First-principles data

When a Cl atom (bonded to 4 Cu of the surface) of reacted SiH2Cl2 (split into ClH2Si (on Cu) and Cl (on Cu)) on bare Cu(100) (coverage 0.99 per nm²) is calculated with RPBE ΔSCF on r²SCAN+rVV10 geometries (remark: its lab check passed, but had no case like this; other products may be lower), the core-level Cl 2p3/2 binding energy (from the Fermi level, calibrated to one measured line) is 198.75 eV.
When a Cl atom (bonded to Nb; accepting an H bond from O; one of 5 alike) of intact adsorbed NbCl5 on hydroxylated α-Al2O3(0001) (15.3 bridging OH/nm²) (surface coverage 0.73 nm⁻²) is calculated with PBEsol ΔSCF on r²SCAN+rVV10 geometries (remark: its lab check passed, but had no case like this; a bond of the surface opens), the core-level Cl 2p3/2 binding energy (from the vacuum level of the adsorbate-free surface, calibrated to one measured line) is 203.11 eV.
We ran r²SCAN ΔSCF on r²SCAN+rVV10 geometries on a Cl atom (bonded to Si, and to W of the surface; one of 4 alike) of intact adsorbed Si2Cl6 on clean W(110) surface (surface coverage 0.88 nm⁻²) (remark: its lab check passed, but had no case like this; at best metastable, as a reacted form is lower) and found that its core-level Cl 2p3/2 binding energy (from the Fermi level, calibrated to one measured line) is 200.53 eV.
We ran PBEsol ΔSCF on r²SCAN+rVV10 geometries on a Cl atom (in Cl4W; bonded to W, and to Co of the surface; one of 3 alike) of the adsorbed product of the step WCl5 → WCl4* + Cl* on clean Co(0001) surface (surface coverage 1.19 nm⁻²) (remark: its lab check passed, but had no case like this; the program warned about the relaxation's electronic state; the product may have lower forms) and found that its core-level Cl 2p3/2 binding energy (from the Fermi level, calibrated to one measured line) is 198.75 eV.
We ran r²SCAN ΔSCF on r²SCAN+rVV10 geometries on a Cl atom (bonded to Mo, and to Pt of the surface; Cl-Mo 2.73 Å, Cl-surface Pt 2.34 Å) of intact adsorbed MoO2Cl2 on bare Pt(111) (coverage 0.94 per nm²) (remark: its lab check passed, but had no case like this; partly dissociated, with a bond stretched by over 18%) and found that its core-level Cl 2p3/2 binding energy (from the Fermi level, calibrated to one measured line) is 197.43 eV.
When a Cl atom (in Cl3V; bonded to V; accepting an H bond from O; one of 2 alike) of the adsorbed product of the step O-H* + VCl4 → O-VCl3* + HCl on (101) face of alpha-cristobalite SiO2 carrying 4.9 hydroxyls per square nanometre as single silanols (surface coverage 0.61 nm⁻²) is calculated with PBEsol ΔSCF on r²SCAN+rVV10 geometries (remark: its lab check passed, but had no case like this; the product may have lower forms), the core-level Cl 2p3/2 binding energy (from the vacuum level of the adsorbate-free surface, calibrated to one measured line) is 204.61 eV.
When a Cl atom (in Cl4Ta; bonded to Ta, and to Zr of the surface; accepting an H bond from O; Cl-Ta 2.47 Å, Cl-surface Zr 2.68 Å) of the adsorbed product of the step O-H* + TaCl5 → O-TaCl4* + HCl on hydroxylated monoclinic ZrO2(-111), with 4.5 bridging OH per nm² (coverage 0.75 per nm²) is calculated with HSE06 ΔSCF on r²SCAN+rVV10 geometries (remark: its lab check passed, but had no case like this; the product may have lower forms), the core-level Cl 2p3/2 binding energy (from the vacuum level of the adsorbate-free surface, calibrated to one measured line) is 203.73 eV.
We ran r²SCAN ΔSCF on r²SCAN+rVV10 geometries on a Cl atom (bonded to W) of intact adsorbed WCl5 on clean Al(111) surface (surface coverage 0.91 nm⁻²) (remark: its lab check passed, but had no case like this; may be in another magnetic state; a charge-transfer final state, so the main line may lie higher) and found that its core-level Cl 2p3/2 binding energy (from the Fermi level, calibrated to one measured line) is 196.99 eV.